{"compound": "HfCp2 adsorbed on Hf/N-terminated HfN(100)", "method": "rev-vdW-DF2", "minimum bond length from adsorbed-species hafnium to surface nitrogen [Å]": 2.20, "nearest-neighbour distance from adsorbate Hf to surface Hf [Å]": 3.29, "minimum bond length from adsorbed-species carbon to surface hafnium [Å]": 2.49, "minimum bond length from adsorbed-species hydrogen to surface hafnium [Å]": 2.21, "longest Hf–C bond in the adsorbed species [Å]": 2.65, "maximum C-C bond length within the adsorbate [Å]": 1.45}
{"compound": "La,V:HfO2, orthorhombic Pbcn, 6.25% La + 6.25% V on cation sites", "system": "stress-free, Hf28La2V2O64 SQS supercell, one configuration", "method": "r2SCAN+rVV10", "ECN of La": 6.2, "d_mean(La), bond length [Å]": 2.367, "ECN of Hf": 5.7, "d_mean(Hf), bond length [Å]": 2.078, "ECN of V": 4.5, "d_mean(V), bond length [Å]": 1.821}
{"compound": "Si-I", "system": "complex formed by substitutional boron and substitutional tellurium, charge 0, spin 1/2, about Cs symmetry, nucleus: Te with 1 B at 2.40 Å and 3 Si at 2.64 to 2.66 Å, part of the defect, 2.66 Å from the atom with the most spin", "method": "PBEsol on HSE06 geometries", "remark": "the cell is far too small for this state; sensitive to the k-mesh", "N↑ − N↓ in the atom's Voronoi cell [electrons]": 0.022}
{"compound": "gas-phase dissociation NbCl4(NEtMe)⁻ → NbCl4 + NEtMe⁻", "method": "ωB97M-V//ωB97X-D3(BJ)", "remark": "not checked against measurements", "dissociation energy D_0 [eV]": 4.58}
{"compound": "W on Ga's site with added H near the interface of amorphous Al2O3 on β-Ga2O3(-201)", "system": "depth 0.3 Å in β-Ga2O3 (from interface 1)", "method": "r²SCAN", "remark": "one site in one model; a metastable level in HSE06; includes a wider rearrangement of the stack; its depth differs with its charge; not checked against measurements", "(-1/-2) defect level above EV of β-Ga2O3 [eV]": 2.92}
{"compound": "gas-phase dissociation CoCp(CO)(SMe2)⁺ → CoCp(CO)⁺ + Me2S", "method": "ωB97M-V//ωB97X-D3(BJ)", "remark": "not checked against measurements; the double hybrid and the other functionals disagree; a ground state's spin is unsure", "dissociation energy D_0 [eV]": 2.02}
{"compound": "zinc-blende SiC", "system": "complex formed by a phosphorus dopant on a silicon site and a hydrogen interstitial, 3C polytype, charge 0, C3v symmetry, local vibrational mode: the 4th highest of 4 found about its light atoms, mostly of atoms other than the defect's H and P, in a phonon gap", "method": "r²SCAN", "remark": "its lab check passed, but had no case like this; the defect has a further local mode, which wasn't calculated", "change in harmonic vibrational frequency when carbon-13 replaces one carbon-12 atom 1.90 Å from the defect's phosphorus [cm-1]": -16.1}
{"compound": "orthorhombic HfO2", "space_group": "Pca21", "system": "complex formed by a tantalum dopant on a hafnium site and a hydrogen interstitial, charge -1, C1 symmetry, local vibrational mode: the 2nd highest of 3", "method": "r²SCAN", "fraction of the mode's kinetic energy localized on the defect's H atom": 0.97}
{"compound": "chlorinated α-Al2O3 (0001) surface with 5.1 terminal Cl and 5.1 bridging OH groups per square nanometre", "system": "reaction O-H* + SiH(NMe2)3 → O-SiH(NMe2)2* + HNMe2 (first ligand exchange), 1.37 nm² surface cell", "method": "r2SCAN+rVV10", "remark": "this method missed its lab check on barriers", "barrier height with respect to an intermediate [eV]": 2.93, "transition-state energy relative to the separated reactants [eV]": 0.91, "reverse barrier from an intermediate [eV]": 2.39}
{"compound": "pristine (0001) facet of β-phase Si3N4", "system": "Cl atom (bonded to Si, and to Si of the surface; Cl-Si 2.34 Å, Cl-surface Si 2.24 Å) of intact adsorbed SiHCl3, adsorption density 0.67 nm⁻²", "method": "HSE06 ΔSCF on r2SCAN+rVV10 geometries", "remark": "its lab check passed, but had no case like this; the surface is metastable, as it has a lower form; at best metastable, as a reacted form is lower", "BE(Cl 2p3/2) relative to E_vac of the surface prior to adsorption (single-line experimental calibration) [eV]": 205.97}
{"compound": "α-cristobalite SiO2(101) with 4.9 single silanols per nm²", "system": "band of the umbrella of CH3 bonded to In (2 modes per cell) at the reacting site after the step Hf-O-H* + InMe3 → Hf-O-InMe2* + CH4 (earlier: HfCl4 binds at O-H and loses Cl as HCl, then H2O replaces the grafted group's Cl with OH, releasing HCl (three times)), 1.6 nm² cell", "method": "PBEsol", "remark": "such values missed their lab check in r2SCAN+rVV10; noisy force constants; the product may have lower forms", "harmonic band position averaged over modes with intensities as weights [cm-1]": 1137}
{"compound": "shorted metal-ferroelectric-metal structure of Pca2_1 Hf0.5Zr0.5O2(001) with Ta-terminated TaN(111) as top and bottom electrodes", "system": "8 cation planes thick, ordered alloy, rock-salt TaN strained to fit the film, abrupt single-domain model, polarization counted from cubic fluorite, with 1/2 O removed for each outermost cation at its top interface", "method": "RPBE on r2SCAN+rVV10 geometries", "remark": "not checked against measurements; an electrode reconstructed; such voltages were far off in lab checks, mostly with the wrong sign", "built-in bias Vbi (TE minus BE electron barrier, D = 0) [V]": -0.43}
{"compound": "amorphous oxide of In and Ga in the atomic ratio 1:5", "system": "Ga atom (bonded to 5 O at 1.82 to 2.13 Å), undefected host, quenched structure no. 5", "method": "LAK on r2SCAN geometries", "remark": "such values missed their lab check; a learned potential made the glass", "quadrupole interaction constant C_Q of the ⁷¹Ga nucleus [MHz]": -20.3}
{"compound": "the aqueous cleavage of the Ge-Ge bond of GeH2(OH)-GeH3 (a cluster model of germanium) by HF with H3O⁺", "system": "3 further explicit waters, etchant at 1 mol/L, its parts already together, direct path with no adduct", "method": "LC-ωPBE-D3(BJ)/SMD//B3LYP-D4", "remark": "this method missed its lab check", "ΔG of the reactant complex vs. separated reactants (25 °C) [kJ mol⁻¹]": 18.2, "Gibbs energy of activation Δ‡G at 25 °C referenced to the separated reactants (Ge–F bond making, Ge–Ge bond breaking, 3 hydrogen transfers) [kJ mol⁻¹]": 169.5, "Gibbs free energy change from the separated reactants to the product complex at 25 °C [kJ mol⁻¹]": 2.6}
{"compound": "amorphous oxide of Ga and Zn in the atomic ratio 5:1", "system": "Ga atom (neighbours O at 1.86, 1.87, 1.89 and 1.94 Å; nearest metal Ga at 2.86 Å; 1.79 Å from the defect) at an O vacancy with one H 2.9 Å away (charge 0; as H on metal; the missing O was bonded to 3 Ga; the metals nearest to the vacant site are Ga at 1.7 Å, Ga at 1.8 Å, Ga at 2.2 Å, Ga at 3.4 Å and Ga at 3.4 Å)", "method": "r²SCAN", "remark": "not checked against measurements; a learned potential made the glass; this method's Ga and In couplings were 30 to 70% too small in two measured radicals; the isotropic part lacks core polarization; this form is never the stable one in HSE06", "Ga-69 isotropic HFCC [MHz]": 250, "smallest-magnitude principal component of the ⁶⁹Ga HFC tensor [MHz]": 219, "⁶⁹Ga hyperfine coupling Ayy (intermediate-magnitude principal value) [MHz]": 226, "principal ⁶⁹Ga HFCC (largest in magnitude) [MHz]": 305}
{"compound": "product adduct Sc(N(CH3)2)2I···HN(CH3)2 of the gas-phase protolysis of Sc(N(CH3)2)3 by HI", "system": "multiplicity = 1", "method": "ωB97X-D3(BJ)", "hydrogen–nitrogen distance for the bond that the reaction forms [Å]": 1.02, "H–N Mayer BO (bond made in the reaction)": 0.94}
{"compound": "Os", "space_group": "P63/mmc", "system": "free-standing 1.08 nm thick (0001) film, 5 atomic layers, with 7.7 Cl atoms/nm² adsorbed in an ordered layer on the top face, 300 K, current along [1-100]", "method": "PBEsol on rescaled r2SCAN geometries", "remark": "not checked against measurements; the adsorbed atoms are so close that they probably repel and overlap", "width-normalized ballistic conductance at ΔEF = -0.2 eV [G₀/nm]": 15.9, "width-normalized ballistic conductance at ΔEF = -0.1 eV [G₀/nm]": 17.0, "width-normalized ballistic conductance at ΔEF = +0.1 eV [G₀/nm]": 17.5, "width-normalized ballistic conductance at ΔEF = +0.2 eV [G₀/nm]": 18.3}
{"compound": "gaseous GaCl2(NiPr2)⁺", "system": "doublet, cation of: dichloro(diisopropylamido)gallium", "method": "ωB97X-D3(BJ)", "remark": "the ion is at best metastable", "net Hirshfeld charge on the Ga atom [e]": 0.56, "Hirshfeld net atomic charge on each chlorine [e]": -0.11, "net Hirshfeld charge on the diisopropylamido (NiPr₂) ligand [e]": 0.66, "Hirshfeld spin population ρ_spin(Ga)": 0.03, "Hirshfeld spin population on each Cl atom": 0.01, "Hirshfeld spin population on the diisopropylamido ligand": 0.96}
{"compound": "orthorhombic Si2N2O", "space_group": "Cmc21", "system": "antimony dopant on a silicon site, spin state with total moment 1 μB for defect charge 0 and 0 μB for defect charge -1", "method": "DD-r2SCAN", "mass-weighted atomic displacement between the relaxed 0 and -1 charge states [amu^½ Å]": 3.16, "largest atomic displacement between the 0 and -1 charge states [Å]": 0.31}
{"compound": "zircon-type HfSiO4", "system": "complex formed by antisite silicon on the hafnium sublattice and antisite silicon on the hafnium sublattice, charge +1, spin 1/2, about C1 symmetry, nucleus: Si with 4 O at 1.60 to 1.71 Å, part of the defect, 7.07 Å from the atom with the most spin", "method": "HSE06", "remark": "the isotropic part lacks core polarization", "²⁹Si isotropic hyperfine coupling constant [MHz]": 0.00, "silicon-29 dipolar hyperfine coupling constant (A∥ − A_iso)/2 [MHz]": -0.04}
{"compound": "initially bare GaN(10-10), after replacing 2.0 N per nm² by 3 F each", "system": "0.99 nm² cell", "method": "r2SCAN+rVV10", "mean Bader charge of added F bonded to 1 Ga [e]": -0.72, "mean F-Ga bond length for added F bonded to 1 Ga [Å]": 1.742}
{"compound": "GeS2 with an amorphous structure", "system": "one H2O molecule", "method": "rev-vdW-DF2 on r2SCAN+rVV10 geometries", "remark": "not checked against measurements; a learned potential made the glass", "E_sol (most stable site, vs. free gas, < 0 if bound, median of 5 cells) [eV]": -0.51}
{"compound": "rhombohedral TiBaO3", "system": "tantalum dopant on a barium site", "method": "r²SCAN", "nearest-neighbour Ta–O distance, charge state +3 [Å]": 1.91, "displacement of Ta from the lattice site in charge state +3 [Å]": 0.97, "nearest-neighbour Ta–O distance, charge state +2 [Å]": 1.91, "displacement of Ta from the lattice site in charge state +2 [Å]": 0.98}
{"compound": "amorphous oxide of In and Ga in the atomic ratio 1:1", "system": "O atom (neighbours Ga at 1.83 Å (which has 3 O), In at 2.06 Å (6 O), In at 2.10 Å (5 O); 2.4 Å from the defect) at an O vacancy holding one H (charge -1; as H on metal; the missing O was bonded to 1 In and 3 Ga; nearest metals In at 1.5 Å, Ga at 1.7 Å, Ga at 2.1 Å, Ga at 2.7 Å and Ga at 3.0 Å)", "method": "r2SCAN ΔSCF", "remark": "not checked against measurements; a learned potential made the glass; metals trap two of the electrons, and in HSE06 such forms are almost never as stable as charge +1; includes a lasting rearrangement of the glass; without the cell's charged background, about 0.2 eV higher per unit of positive charge", "O 1s BE shift vs. mean O BE of the defect-free film [eV]": -0.19}
{"compound": "amorphous oxide of In and Ga in the atomic ratio 2:1", "system": "O atom (bonded to 3 In; 1.90 Å from the defect) at interstitial H (charge -1; as a hydroxyl; nearest metals Ga at 2.5 Å, In at 2.7 Å, In at 2.8 Å, In at 3.0 Å and In at 3.1 Å)", "method": "r²SCAN", "remark": "such values missed their lab check; a learned potential made the glass; it may ionize in a larger cell; metals trap two of the electrons, and in HSE06 such forms are almost never as stable as charge +1; includes a lasting rearrangement of the glass", "¹⁷O NMR quadrupolar coupling parameter C_Q [MHz]": 3.30, "asymmetry parameter η of the electric field gradient tensor": 0.34}
{"compound": "O-site F dopant in amorphous InGaZnO (In/Ga/Zn = 4/1/1)", "system": "site: O, original bonds: O–Ga 1.85 Å, O–Ga 1.87 Å, O–In 2.13 Å", "method": "HSE06", "remark": "a learned potential made the glass; not checked against measurements; one site in one model", "Fermi level, counted upwards from the conduction band minimum, at which the ion takes two electrons and parts into a neutral O vacancy and a distant ion (charge +1) [eV]": 0.89}
{"compound": "(2×1)-O/W(110) with 1/2 ML of O at 3-fold sites", "system": "reaction SiH3(NiPr2) → SiH3* + NiPr2* (dissociative adsorption), 1.13 nm² surface cell", "method": "transition-state theory on r2SCAN+rVV10", "remark": "this method missed its lab check on barriers; a barrierless path may exist", "log10 of the surface reaction rate constant in s⁻¹, starting from the adsorbed state, at 100 °C": -7.9, "log10 of the surface reaction rate constant in s⁻¹, starting from the adsorbed state, at 200 °C": -3.4, "log10 of the surface reaction rate constant in s⁻¹, starting from the adsorbed state, at 300 °C": -0.6, "log10 of the surface reaction rate constant in s⁻¹, starting from the adsorbed state, at 400 °C": 1.5}
{"compound": "bare (100)-oriented VN surface", "system": "recoil ejection of V from the surface, 8.125 eV primary knock-on atom V, 0.33 Å deeper than the outermost atom, 5 V–N bonds to the slab, directed along the normal toward vacuum, 0.67 nm² cell, 0 K, one simulation", "method": "r2SCAN molecular dynamics", "largest force drawing V back toward the surface [eV/Å]": 3.91, "vertical rise Δz of V at maximum force [Å]": 1.68, "emission angle with respect to the normal at the moment the vanadium escapes the surface [degrees]": 7, "lateral translational energy of V upon detachment from the surface [eV]": 0.01, "total kinetic energy of the slab atoms at the moment the V comes clear [eV]": 0.57, "Δr_max of the slab atoms as the ejected V comes clear [Å]": 0.24}
{"compound": "Mo3Al", "space_group": "Pm-3n", "system": "interstitial Ar, most stable site, Ar next to 3 Mo and 2 Al", "method": "r²SCAN", "minimum Ar-Mo distance [Å]": 2.23, "minimum Ar-Al distance [Å]": 2.42, "distance from Ar to the nearest ideal Mo lattice site [Å]": 1.75}
{"compound": "MoN", "space_group": "Pnma", "system": "interstitial B, another low site, B next to 3 N, 1.65 Å from the nearest ideal N site", "method": "r²SCAN", "remark": "rough, from a coarse k-mesh", "relaxation volume [Å3]": 6.6}
{"compound": "reaction CO* → C* + O* on Mo(110) precovered with 2.3 acac per nm²", "system": "1.75 nm² cell, acac: acetylacetonate", "method": "harmonic transition-state theory on rev-vdW-DF2", "remark": "this method missed its lab check on clean surfaces' barriers; the layer has a lower arrangement that the search missed", "log10 kf(200 °C) in s⁻¹": 3.7, "log10 kf(300 °C) in s⁻¹": 5.1, "log10 kf(400 °C) in s⁻¹": 6.1, "lg(k_rev/s⁻¹) at 300 °C, site-normalised, unit coverages": -9.9}
{"compound": "aqueous scission of the Ge-Ge bond in Ge(OH)-Ge by OH⁻ at the corner of a 10-atom germanium cage terminated with H, a cluster model of Ge (111)", "system": "microsolvated by 3 additional H2O, c(etchant) = 1 mol/L, direct path without an adduct", "method": "PBE0-D3(BJ)/SMD//B3LYP-D4", "remark": "this method missed its lab check; the vibrations don't confirm a saddle", "Gibbs free energy of the first transition state (Ge-O bond formation and Ge-Ge bond cleavage) relative to the separated reactants at 25 °C [kJ mol⁻¹]": 73.6}